DFT results

formula & symmetry & lab value & functional & result \\
\hline
NpPtRb$_2$O$_6$ & I4/mmm & - & HSE06 & theoretical E$_g$ (direct) 0.35 eV \\
CeTl$_9$Te$_6$ & I4/m & - & HSE06 & theoretical E$_g$ (direct) 1.17 eV \\
GaSr$_2$SbTe$_5$ & Cmc2$_1$ & - & HSE06 & theoretical E$_g$ (direct) 1.27 eV; theoretical band gap with SOC 0.81 eV; theoretical min. direct gap (incl. SOC) 1.12 eV \\
YSb$_5$O$_{12}$ & R$\bar{3}$m & - & HSE06 & theoretical E$_g$ (direct) 4.93 eV; theoretical band gap with SOC 4.66 eV; theoretical min. direct gap (incl. SOC) 4.92 eV \\
scheelite-type sodium technetate(VII) & I4$_1$/a & - & HSE06 & theoretical E$_g$ (direct) 4.21 eV; theoretical band gap with SOC 4.21 eV \\
PbRb$_2$Br$_6$ & Fm$\bar{3}$m & - & HSE06 & theoretical E$_g$ (direct) 0.99 eV; theoretical band gap with SOC 0.92 eV; theoretical min. direct gap (incl. SOC) 0.92 eV \\
Mo$_2$CrS$_4$ & C2/c & - & HSE06 & theoretical E$_g$ (direct) 0.53 eV \\
InPdHfLi & F$\bar{4}$3m & - & HSE06 & theoretical E$_g$ (direct) 1.60 eV; theoretical band gap with SOC 0.73 eV; theoretical min. direct gap (incl. SOC) 1.54 eV \\
K2CeAcO4 & P2/m & - & r2SCAN+U & theoretical E$_g$ (direct) 1.39 eV; theoretical band gap with SOC 1.36 eV \\
SrCa2Se3 & P-3m1 & - & r2SCAN+rVV10 & theoretical E$_g$ (direct) 3.30 eV \\
Pb$_3$Po$_2$I$_2$ & C2/m & - & HSE06 & theoretical E$_g$ (direct) 1.27 eV; theoretical band gap with SOC 0.07 eV; theoretical min. direct gap (incl. SOC) 0.16 eV \\
Rb3GdV2O8 & P-3m1 & - & HSE06 & theoretical E$_g$ (direct) 5.05 eV \\
RhPdF$_6$ & R$\bar{3}$ & - & HSE06 & theoretical E$_g$ (direct) 1.59 eV \\
Be$_2$CuCl$_6$ & C2/c & - & HSE06 & theoretical E$_g$ (direct) 2.93 eV \\
AgCaBr$_4$ & P2$_1$/c & - & HSE06 & theoretical E$_g$ (direct) 1.25 eV \\
NpInNaBr$_6$ & P$\bar{3}$1c & - & r2SCAN+U & theoretical E$_g$ (direct) 1.14 eV; theoretical band gap with SOC 0.99 eV \\
ULu$_2$Ba$_3$O$_9$ & P$\bar{3}$m1 & - & HSE06 & theoretical E$_g$ (direct) 3.49 eV; theoretical band gap with SOC 3.35 eV; theoretical min. direct gap (incl. SOC) 3.35 eV \\
C$_{30}$H$_{26}$N$_4$S$_4$ & P$\bar{1}$ & - & HSE06 & theoretical E$_g$ (direct) 4.03 eV; theoretical band gap with SOC 3.92 eV \\
C$_{10}$H$_{13}$Cl$_2$N$_3$O$_4$ & P$\bar{1}$ & - & HSE06 & theoretical E$_g$ (direct) 4.37 eV; theoretical band gap with SOC 4.30 eV \\
yttrium sesquioxide & P2$_1$/m & Y2O3 (Ia-3): band gap 5.6 eV (approximate); Y2O3 (cubic, Ia-3): band gap 5.6 eV & HSE06 & theoretical E$_g$ (direct) 4.34 eV; theoretical band gap with SOC 4.34 eV \\
Bi$_4$PaLaCa$_2$ & P2/m & - & HSE06 & theoretical E$_g$ (direct) 0.44 eV; theoretical band gap with SOC 0.00 eV \\
C14H11FN2OS & P-1 & - & r2SCAN+rVV10 & theoretical E$_g$ (direct) 2.52 eV \\
Na2(NH3)8P3H3 & P21/m & - & r2SCAN+rVV10 & theoretical E$_g$ (direct) 2.74 eV \\
Mn$_6$O$_7$F$_5$ & C2 & - & HSE06 & theoretical E$_g$ (direct) 2.49 eV \\
Ti$_2$MnSbO$_8$ & Cmmm & - & HSE06 & theoretical E$_g$ (direct) 2.69 eV; theoretical band gap with SOC 2.62 eV \\
KCe2PaO6(O2) & P2/m & - & HSE06 & theoretical E$_g$ (direct) 2.95 eV; theoretical band gap with SOC 2.78 eV; theoretical min. direct gap (incl. SOC) 2.85 eV \\
Cd$_2$SO$_6$H$_2$ & C2/c & - & HSE06 & theoretical E$_g$ (direct) 4.77 eV; theoretical band gap with SOC 4.57 eV \\
boron(III) bromide & P6$_3$/m & - & r2SCAN+rVV10 & theoretical E$_g$ (direct) 4.39 eV \\
InMnYTe$_3$ & Pnma & - & HSE06 & theoretical E$_g$ (direct) 1.55 eV; theoretical band gap with SOC 1.45 eV \\
CeCa$_2$Cl$_8$ & C2/m & - & HSE06 & theoretical E$_g$ (direct) 2.27 eV; theoretical band gap with SOC 2.15 eV \\
NaPdUSe3 & Cmcm & - & HSE06 & theoretical E$_g$ (direct) 0.86 eV \\
NaK$_2$AsO$_4$ & P2$_1$/m & - & HSE06 & theoretical E$_g$ (direct) 5.51 eV; theoretical band gap with SOC 5.51 eV \\